Task: estimate the detailed balance with unit sticking on r²SCAN+rVV10//rev-vdW-DF2 result for CpH adsorbed on Si-terminated tetragonal MoSi2(112) (remark: the same calculation in rev-vdW-DF2 missed its lab check on binding energies).
Answer: log₁₀ of the desorption rate coefficient in s⁻¹ at 200 °C -1.8, log₁₀ of the desorption rate coefficient in s⁻¹ at 300 °C 1.7 and log₁₀ of the desorption rate coefficient in s⁻¹ at 400 °C 4.1

Task: estimate the r²SCAN + Boltzmann transport with a constant mean free path result for C15 Al2Sc (r²SCAN geometry) (remark: not checked against measurements).
Answer: transverse orbital magnetoresistance Δρ/ρ at Bλ = 100 T nm (averaged over three axes) 1.3 %, transverse orbital magnetoresistance Δρ/ρ at Bλ = 1000 T nm (averaged over three axes) 41 %, orbital LMR at B × MFP = 100 T nm (mean of three axes) 0.91 % and orbital LMR at B × MFP = 1000 T nm (mean of three axes) 24 %

Task: estimate the RPBE on r²SCAN geometries result for Zn migration by the vacancy mechanism in HfN (space group Fm-3m) (on N's site, paired with a vacancy of N) (remark: not checked against measurements; activation energies built on it missed their lab check).
Answer: Em (3D) 3.25 eV and energy of the highest solute–vacancy exchange transition state above the lowest-energy solute–vacancy pair 3.25 eV

Q: What does hybrid DFT (HSE06) give for F_P substitutional impurity in free-standing 2D black phosphorus (phosphorene) (remark: such values missed their lab check)?
A: The (0/-) level relative to the valence band maximum is 1.73 eV, the (0/-) level's depth below the conduction band minimum is -0.13 eV and the vacuum-referenced (0/-1) charge transition level is -3.73 eV.

Task: estimate the r²SCAN with HSE06 band edges result for Li in an interstitial position (Li_{i}) in monoclinic tungsten trioxide (WO3) (space group P2_1/c) (remark: a lower state may be missing).
Answer: highest stable defect charge state 1 e and lowest value of q among the stable charge states 0.00 e

Q: What does r²SCAN+rVV10 with HSE06 band edges give for interstitial Na in monoclinic As2Se3 (space group P21/c) (in the growth that favours it most, with chemical potentials relative to the elements of -2.1 eV for Na) (remark: a lower state may be missing; not checked against measurements)?
A: The defect formation energy at the valence band maximum (q = +1) is -0.34 eV and the formation energy with the Fermi level at midgap is 0.66 eV.

Q: What does ωB97M-V//ωB97X-D3(BJ) give for F-atom loss on electron ionization of gaseous SOF (products: SO⁺ + F + 2 e⁻) (remark: not checked against measurements)?
A: The 0 K thermochemical limit for the reaction is 14.01 eV.

Task: estimate the HSE06-D3(BJ)//r²SCAN+rVV10 result for H2O adsorbed on a full inhibitor layer of aniline (bound by aniline + OH* → C6H6N* + H2O; 2.7 per nm²) on OH-terminated amorphous TiO2 (4.1 OH nm⁻²) (slab cell with a surface area of 1.46 nm²) (remark: r2SCAN+rVV10 missed its lab check on layers' densities and losses; one patch of a glass that a learned potential made).
Answer: E_ads of the molecule (negative = bound) -0.62 eV

Task: estimate the DFT (r2SCAN) result for a-In-Ga-Zn-O (In:Ga:Zn = 2:2:1) containing an H_i defect (charge -1, H coordinated by Ga at 1.78 Å and In at 2.02 Å, nearest-neighbour O of H at 2.44 Å) (remark: a learned potential made the glass; this method's wavenumbers just missed their lab check).
Answer: wavenumber of the stiffest harmonic H mode 1311 cm-1 and H Bader charge -0.51 e

Task: estimate the r²SCAN+rVV10 result for the reaction BH3(g) → BH2* + H* (dissociative adsorption) at the two atoms of one dimer (bare Si and bare Si) on 2×1-reconstructed Si(001), otherwise Br-terminated (lateral cell area of 2.36 nm²) (remark: the saddle covers only a later part of the step).
Answer: transition-state interatomic distance of the B–Si bond made in the reaction 1.98 Å, transition-state interatomic distance of the H–Si bond made in the reaction 1.53 Å, transition-state interatomic distance of the B–H bond broken in the reaction 1.85 Å and lower-bound estimate of the transition structure's imaginary frequency 298 cm-1

Q: What does RPBE + defect scattering theory give for Pd on a lattice site (Pd_{Au}) in cubic gold (Au) (space group Fm-3m)?
A: The dρ_0/dc (c → 0) is 0.404 μΩ cm per at.%.

Task: estimate the DFT (r2SCAN) result for an O atom (bonded to 2 In and 1 Zn; 2.90 Å from the defect) at interstitial H (charge -1; as a hydroxyl; nearest metals In at 2.5 Å, Zn at 2.6 Å, In at 2.6 Å, Ga at 2.8 Å and Zn at 2.8 Å) in amorphous InGaZnO4 (cooled at 3 K/ps) (remark: not checked against measurements; a learned potential made the glass; it may ionize in a larger cell; metals trap two of the electrons, and in HSE06 such forms are almost never as stable as charge +1; without the cell's charged background, about 0.2 eV higher per unit of positive charge; with the core hole its sign may differ).
Answer: initial-state O 1s core-level binding energy shift relative to the O average in the defect-free film -0.40 eV and defect-induced initial-state shift in the O 1s binding energy of the same atom 0.02 eV

Task: estimate the transition-state theory on rev-vdW-DF2//r²SCAN+rVV10 result for the reaction O-H* + Mo(NtBu)2(NMe2)2 → O-Mo(NtBu)2(NMe2)* + HNMe2 (Mo(NtBu)2(NMe2)2 = bis(tert-butylimido)bis(dimethylamido)molybdenum) at a full inhibitor layer of aniline (bound by aniline + OH* → C6H6N* + H2O; 4.5 per nm²), less one molecule per cell, on amorphous Al2O3 with 7.2 OH per nm² (1.11 nm² cell, gas at 10 Pa) (remark: not checked against measurements; crowded by its periodic images; from a constrained structure, not a true saddle; one patch of a glass that a learned potential made; the final products' energy is unknown; the slab has a lower form; with estimated vibrations).
Answer: log₁₀ of the net reaction rate per surface site (s⁻¹) at 150 °C, side reactions ignored -72.3, log₁₀ of the net reaction rate per surface site (s⁻¹) at 250 °C, side reactions ignored -59.6 and log₁₀ of the net reaction rate per surface site (s⁻¹) at 350 °C, side reactions ignored -50.9

Q: What does r²SCAN+rVV10 give for the reaction O-[C4H12NSi]* + HfI4 → O-HfI3* + [C4H12NSi]I at a full inhibitor layer of bis(dimethylamino)dimethylsilane (bound by SiMe2(NMe2)2 + H* → SiC4H12N* + C2H7N; 1.7 per nm²), less one molecule per cell, on amorphous HfO2 with 6.7 OH per nm² (1.19 nm² cell) (remark: one patch of a glass that a learned potential made)?
A: The Bader partial charge on the reacting O atom in the transition-state structure is -1.28 e, the Bader partial charge on the reacting Si atom in the transition-state structure is 2.82 e, the Bader partial charge on the reacting Hf atom in the transition-state structure is 2.33 e and the Bader partial charge on the reacting I atom in the transition-state structure is -0.59 e.

Task: estimate the DFT (r2SCAN) result for a Ga atom (bonded to 4 O; 3.65 Å from the defect) at interstitial H (charge +1; as a hydroxyl; nearest metals Zn at 2.5 Å, Zn at 2.5 Å, In at 2.7 Å, Ga at 2.9 Å and Zn at 3.0 Å) in amorphous In-Ga-Zn oxide (In:Ga:Zn = 1:3:6) (remark: not checked against measurements; a learned potential made the glass; the structure isn't a minimum in HSE06; without the cell's charged background, about 0.2 eV higher per unit of positive charge; with the core hole its sign may differ).
Answer: initial-state Ga 1s core-level binding energy shift relative to the Ga average in the defect-free film -0.10 eV and defect-induced initial-state shift in the Ga 1s binding energy of the same atom -0.01 eV

Task: estimate the transition-state theory on rev-vdW-DF2//r²SCAN+rVV10 result for the reaction Ru(EtCp)(dmpd) → C14H19Ru* + H* (by C-H scission; Ru(EtCp)(dmpd) = (2,4-dimethylpentadienyl)(ethylcyclopentadienyl)ruthenium) at a full inhibitor layer of butylphosphonic acid (bound by BuPO3H2 → PC4H10O3* + ½ H2; 5.7 per nm²) on clean (0001) surface of ruthenium (1.57 nm² supercell, gas pressure 10 Pa) (remark: not checked against measurements; a surface atom is drawn up, over an unknown barrier; from a constrained structure, not a true saddle; the reference layer relaxed to a lower form; with estimated vibrations).
Answer: log10 of the rate constant from the adsorbed state in s⁻¹ at 250 °C -59.6

Q: What does r²SCAN with HSE06 band edges give for a Rh-on-Zr substitution (Rh_{Zr}) in polar orthorhombic zirconia (remark: such peaks were too low in GaN)?
A: The vertical emission energy for radiative electron capture by the 0 state is 2.56 eV.

Q: What does r²SCAN-D4/SMD//B3LYP-D4 give for the aqueous cleavage of the Al-O bond of Al(OH)2(H2O)-OSi(OH)3 (a cluster model of a silicate of Al) by NH3 (3 further explicit waters, etchant at 1 mol/L, a path on which the metal first binds the new group) (remark: this method missed its lab check; the metal has fewer neighbors than in many solids, so may react far more easily than its film; the metal may hold too few waters; ωB97M-V's barriers on metals are below measured ones; forms with a further bridge, which can be much lower, were left out)?
A: The Gibbs free energy barrier at 25 °C (largest rise from the reactants or any preceding minimum) is 51.6 kJ/mol and the decadic logarithm of the Eyring–Polanyi rate per bond in s⁻¹ at 25 °C with etchant at 1 mol dm⁻³ is 3.7.

Task: estimate the DFT-PBEsol result for atomic silicon adsorbed on the Si-terminated (0001) surface of CaSi2 in the R-3m structure (non-reconstructed surface, lowest-γ termination) (remark: not checked against measurements; this ideal face wouldn't be stable in equilibrium).
Answer: effective formation energy, measured from the perfectly stoichiometric bulk crystal at 300 °C -0.04 eV

Task: estimate the CCSD(T)//ωB97X-D3(BJ) result for dissociative electron attachment to gas-phase SrH yielding H⁻ and Sr (remark: not checked against measurements).
Answer: 0 K thermochemical limit for the reaction 0.90 eV

Q: What does ωB97M-V//ωB97X-D3(BJ) give for gaseous CoCl2(C2H4)⁻ (anion of: dichloro(ethylene)cobalt)?
A: The ground-state 2S + 1 value is 3.

Q: What does DFT (r2SCAN) give for Ir (space group Fm-3m) (in tension along [100], other stresses relaxed)?
A: The lowest vibrational frequency of a small supercell strained 10% in tension (rigid translations removed, imaginary shown as negative) is 1.35 THz.

Task: estimate the ωB97M-V//ωB97X-D3(BJ) result for the gas-phase protolysis TiF4 + H2O2 → Ti(OOH)F3 + HF (remark: this method missed its lab check on transition metals' reaction enthalpies).
Answer: enthalpy of reaction at 298 K 23.2 kJ/mol, ΔGr at 1 bar and 100 °C 24.9 kJ/mol, ΔGr at 1 bar and 200 °C 25.2 kJ/mol, ΔGr at 1 bar and 300 °C 25.3 kJ/mol and ΔGr at 1 bar and 400 °C 25.3 kJ/mol

Q: What does r²SCAN+rVV10 give for a bilayer of WSSe (Se-W-S from the bottom) on MoSSe (Se-Mo-S from the bottom) in AbA BaB stacking (stacking sequence read from the bottom up, capital letters denote anions, lattice-matched by strain) (remark: not checked against measurements)?
A: The computed band gap is 0.74 eV.